Calculated properties

Task: estimate the vdW-DF-cx result for a (010) slab of Ti₃ZnAl in Cmcm (thickness t = 10.3 Å).
Answer: E_vac − E_F 4.47 eV

Q: What does r²SCAN give for a (010) slab of RhGeTe in Pbca (thickness t = 9.6 Å)?
A: The E_vac − E_F is 4.58 eV.

Q: What does r²SCAN give for a (010) slab of Al₂Cu in P2₁/m (thickness t = 5.6 Å)?
A: The E_vac − E_F is 4.33 eV.

Q: What does GGA-PBEsol give for a (001) slab of RuGeSi in P4/nmm (thickness t = 21.5 Å)?
A: The E_vac − E_F is 4.77 eV.

Q: What does HISS give for a (101) slab of Sc₄ZrCu₅ in P4/mmm (thickness t = 12.6 Å)?
A: The E_vac − E_F is 3.55 eV.

Q: What does r²SCAN give for a (10-10) slab of ZrNb₂CN₂ in P-3m1 (thickness t = 5.5 Å)?
A: The E_vac − E_F is 4.16 eV.

Q: What does HISS+SOC give for a (11-20)-oriented film of Mg₂YAs₂ (thickness t ≈ 11 Å (ordered-cell indices), Cd substitution at the outermost Mg sites)?
A: The E_vac − E_F is 4.04 eV.

Task: estimate the r2SCAN-L result for a (11-20) film of NiSn (about 14 Å thick, with Sb for the outermost Sn).
Answer: E_vac − E_F 4.66 eV

Task: estimate the r2SCAN+rVV10 result for a (010) slab of La₃Co₂Ni₄ in C2/m (thickness t = 4.0 Å).
Answer: E_vac − E_F 3.23 eV

Task: estimate the vdW-DF2 result for a (010)-oriented film of Pt₅Ni (approximately 12 Å thick, with Cu on the outermost Pt sites).
Answer: E_vac − E_F 4.80 eV

Q: What does rMS-RPBEl give for a (110) slab of RuB in I4₁md (thickness t = 9.0 Å)?
A: The E_vac − E_F is 4.03 eV.

Q: What does EV93 give for a (100)-oriented film of IrNi₃B₂ (film thickness ~11 Å, {111}-oriented with respect to the parent cubic axes, Rh in place of the outermost Ir)?
A: The E_vac − E_F is 4.27 eV.

Task: estimate the GGA-PBEsol result for a (001) slab of SrMnZrN₃ in P2₁/m (thickness t = 14.6 Å).
Answer: E_vac − E_F 2.81 eV

Q: What does r²SCAN give for the (100) surface of LaAu2GaSn in P4/nmm (9.1 Å film)?
A: The E_vac − E_F is 4.10 eV.

Task: estimate the HSE12s result for the (001) surface of PdAu3In2 in C2/m (8.9 Å film).
Answer: E_vac − E_F 4.29 eV

Task: estimate the HSE result for a (101) slab of Sr₃Au₂Sn in P4/mmm (thickness t = 14.4 Å).
Answer: E_vac − E_F 3.13 eV

Task: estimate the LDA result for a (001) slab of Sc₅SnBi₄ in I4/m (thickness t = 8.9 Å) (remark: doubtful).
Answer: E_vac − E_F 4.66 eV

Q: What does LDA give for a (0001) slab of Zn₄Al₃ in P6₃/m (thickness t = 11.5 Å)?
A: The E_vac − E_F is 4.22 eV.

Q: What does r2SCAN+SOC give for a (100) slab of Ir₃Zn₇ in C2/m (thickness t = 6.7 Å)?
A: The E_vac − E_F is 4.78 eV.

Q: What does optB88-vdW give for a (100) slab of Ni₂CuAl in I-4m2 (thickness t = 5.3 Å)?
A: The E_vac − E_F is 4.57 eV.

Q: What does BLYP give for a (110) slab of Pd₂In in C2/m (thickness t = 7.4 Å)?
A: The E_vac − E_F is 3.87 eV.

Task: estimate the r2SCAN+D3(BJ) result for a (100) slab of Y₃Pd₂ in P4/mbm (thickness t = 3.8 Å).
Answer: E_vac − E_F 3.13 eV

Task: estimate the GGA-PBEsol result for a (11-20) slab of Ti₃TaIn₂ in P-3m1 (thickness t = 9.3 Å).
Answer: E_vac − E_F 4.56 eV

Task: estimate the r2SCAN+rVV10 result for a (11-20) slab of TiNb₃C₂As₂ in P3m1 (thickness t = 8.2 Å).
Answer: E_vac − E_F 4.19 eV

Task: estimate the WC result for a (101)-oriented film of NbPd (film thickness ~9 Å, {111}-oriented with respect to the parent cubic axes, Ta in place of the outermost Nb).
Answer: E_vac − E_F 4.88 eV

Q: What does LDA give for a (110) slab of RuRh₂Co in P4/mmm (thickness t = 5.6 Å)?
A: The E_vac − E_F is 5.25 eV.

Q: What does HSE give for a (100) slab of Co₂PtSi₂ in P4/mbm (thickness t = 16.5 Å) (remark: doubtful: a missing or small moment may come from starting with too little spin, or none)?
A: The E_vac − E_F is 4.67 eV.

Q: What does r2SCAN+D3(BJ) give for a (0001) slab of HfPd₃ in R-3m (thickness t = 18.3 Å) (remark: doubtful)?
A: The E_vac − E_F is 4.84 eV.

Task: estimate the r2SCAN+D3(BJ) result for a sheet of Zr3VSe8 in R-3m (2 layers).
Answer: E_vac − E_F 5.93 eV

Task: estimate the LDA result for a (100) slab of YB in Cmcm (thickness t = 5.3 Å).
Answer: E_vac − E_F 3.91 eV

Experiment gives ScB2 (P6/mmm) a work function of 2.9 eV (Richardson constant 4.6, thermionic emission).
Task: estimate the LDA result for the (10-11) surface of AlB2-type ScB2 in P6/mmm (4.3 Å film).
Answer: E_vac − E_F 3.89 eV

Task: estimate the HSEsol result for a (001) slab of PuSb in Fm-3m (thickness t = 9.2 Å).
Answer: E_vac − E_F 4.07 eV